Calculations on an O atom (in ClMoO2; bonded to Mo; one of 2 alike) of the adsorbed product of the step O-H* + MoO2Cl2 → O-MoO2Cl* + HCl on dimerized Ge(100) (2×1) fully covered by OH/H pairs, one per dimer, with the OH groups in line along one side of the row (surface coverage 0.78 nm⁻²) with r2SCAN on r2SCAN+rVV10 geometries (remark: the product may have lower forms; less sure, as electrons probably drifted into a level that the hole pulls down) yield a net Bader charge of the core-ionized oxygen atom, core-hole charge included of -0.53 e and an adsorbate's uptake of Bader electrons in response to core ionisation (overstates the charge transfer) of 0.41.

Calculations on the elementary step CHCHCHCHCH* + O* → CHCHCHCHC* + OH* on Ru(101̄1) with rev-vdW-DF2 (remark: this method missed its lab check) yield a reaction barrier referenced to the separately adsorbed reactants of 1.27 eV.

With r2SCAN+rVV10, we obtain for an unsupported (110) nanosheet comprising 8 cationic layers of m-HfO₂ (P21/c) (1 O replaced by 2 Cl apiece on each surface per 38 Å² cell) (remark: not checked against measurements) an average Bader charge on the cations of cation plane 1, counting inwards from the surface (mean of the two sides) of 2.58 e, an average Bader charge on the cations of cation plane 2, counting inwards from the surface (mean of the two sides) of 2.64 e, an average Bader charge on the cations of cation plane 3, counting inwards from the surface (mean of the two sides) of 2.65 e and an average Bader charge on the cations of cation plane 4, counting inwards from the surface (mean of the two sides) of 2.65 e.

Calculations on the H-Al pair (Hᵢ–Al_Si) in sinoite (disilicon dinitride oxide) (charge -1, spin 1/2, about C1 symmetry, nucleus: N with 2 Si at 1.68 Å and 1 Al at 1.84 Å, 2.46 Å from the atom with the most spin) with DD-PBE0 on HSE06 geometries (remark: this charge is never the stable one; the sign means little, as η is near 1) yield a ¹⁴N quadrupole coupling constant e²qQ/h of -1.48 MHz.

With r2SCAN+rVV10, we obtain for the reaction [C5H7O2]* + Mo(PhEt)2 → [C5H7O2]Mo(PhEt)* + PhEt (Mo(PhEt)2 = bis(ethylbenzene)molybdenum) at a full inhibitor layer of acetylacetone (enol) (bound by Hacac → C5H7O2* + ½ H2; 2.7 per nm²) on W (110), bare (simulation cell cross-section 1.48 nm²) (remark: not checked against measurements; from a constrained structure, not a true saddle; the constraint may raise the top) a TS energy relative to separated reactants of 2.91 eV and an activation barrier relative to the adsorbed state of 3.67 eV.

With transition-state theory on rev-vdW-DF2 on r2SCAN+rVV10 geometries, we obtain for one Ne atom in hydrogenated amorphous silicon, with 10% H (modelled as H12Si108) (remark: not checked against measurements; a learned potential made the glass; uncertain by an order of magnitude or more; a real film may be far more permeable; in some cells the top is approximate, as no saddle converged) a base-10 logarithm of the dilute-gas permeability P in mol/(m s Pa) at 25 °C, median across 5 cells of -50.0, a base-10 logarithm of the dilute-gas permeability P in mol/(m s Pa) at 200 °C, median across 5 cells of -36.8 and a base-10 logarithm of the dilute-gas permeability P in mol/(m s Pa) at 400 °C, median across 5 cells of -30.1.

With a collision-limit estimate on PBE0-D3(BJ), we obtain for the gas-phase reaction HfCl(NH2)3 → HfCl(NH2)2 + NH2 (remark: not checked against measurements) a common logarithm of an upper bound on the high-pressure-limit rate constant in s⁻¹ at 200 °C of -29.0, a common logarithm of an upper bound on the high-pressure-limit rate constant in s⁻¹ at 300 °C of -20.8 and a common logarithm of an upper bound on the high-pressure-limit rate constant in s⁻¹ at 400 °C of -15.1.

Calculations on substitutional Ge on the Sb site at the (111) intrinsic stacking fault in aluminium antimonide (AlSb) (F4̄3m) (charge state -1) with r2SCAN (VASP) yield a net atomic charge of Ge from Bader analysis, site nearest the fault plane of -2.1 e, a minimum Ge–Al separation for the site nearest the fault plane of 2.476 Å, a Ge off-site displacement (site nearest the fault plane) of 0.00 Å, a Q_Bader(Ge), far from the fault of -2.1 e, a shortest Ge–Al bond length far from the fault of 2.473 Å and a Ge off-site displacement (far from the fault plane) of 0.00 Å.

With ωB97M-V//r2SCAN+rVV10, we obtain for the reaction Mg* + CO(g) → Mg(CO)* at a top Mg atom (originally bonded to 5 F) on (110) surface of MgF₂ (1.58 nm^2 surface supercell) (remark: not checked against measurements) a ΔE_rxn for the ligand-uptake step of -0.51 eV.

Calculations on an In atom (bonded to 6 O; 3.96 Å from the defect) at an O vacancy (charge 0; the missing O was bonded to 1 In and 2 Ga; nearest metals Ga at 1.6 Å, Ga at 1.8 Å, In at 2.2 Å, Ga at 3.2 Å and Ga at 3.5 Å) in indium gallium oxide (amorphous, 1 In per 2 Ga) with r2SCAN (remark: not checked against measurements; a learned potential made the glass; with the core hole its sign may differ) yield an In 1s XPS binding energy shift (initial-state approximation) referenced to the mean of all In sites in the defect-free film of -0.29 eV and an initial-state indium 1s core-electron binding energy minus that of the same atom without the defect of -0.10 eV.

With rev-vdW-DF2//r2SCAN+rVV10, we obtain for the reaction O-AlMe2* + O3 → O-AlMe(CH2-OOOH)* (oxidant's insertion; following O-H* + AlMe3 → O-AlMe2* + CH4; the grafted Al is bonded to one O and one OH of the surface) on hydroxylated (0001) surface of α-Al₂O₃ with a bridging OH density of 15.3 nm⁻² (periodic surface cell, 1.37 nm²) (remark: not checked against measurements; a higher saddle may lie on the way; one determinant describes ozone poorly; other bonds change too) an activation energy of the reverse reaction of 2.51 eV.

Calculations on a-SiO₂/a-InGaZnO₄ interface with a nearby oxygen vacancy (0.7 Å into the amorphous InGaZnO4 from interface 2, total charge +1, reaction: H in the O vacancy → the vacancy + H on a nearby anion) with r2SCAN + harmonic transition-state theory (remark: one path at one site in one model; the products have a lower arrangement; only H's modes are counted; no tunnelling; not checked against measurements) yield a KIE (kH/kD) of the reverse reaction at 125 °C of 4.3 and a KIE (kH/kD) of the reverse reaction at 400 °C of 2.4.